Compound  Space group  Theory  Result
Ca2HgAs2  Cmc21  HSE06  net magnetization 0.00 μB/atom
Sr2La3Nb3O14  C2  r²SCAN  mass density 5.62 g/cm³; energy above the lowest-energy combination of other phases 28 meV atom⁻¹; cohesive energy 6.74 eV per atom
SrLa2Nb2WO12  P21/c  r²SCAN  κ_L along a at 600 K (BTE, r2SCAN) 1.28 W/(m·K); κ_L along b at 600 K (r2SCAN, phonon BTE) 1.39 W/(m·K); κ_ph ∥ c (600 K, BTE, r2SCAN) 1.51 W/(m·K); Λ_50 at 600 K (phonon BTE, r2SCAN) 5.0 nm; κ_L (avg., isotopically pure, 600 K, r2SCAN-BTE) 1.39 W/(m·K); r2SCAN BTE 4ph share of heat-carrying phonon scattering at T = 600 K 11.5 %
Zn3FeB6O13  Cm  r²SCAN+U  bulk modulus 199 GPa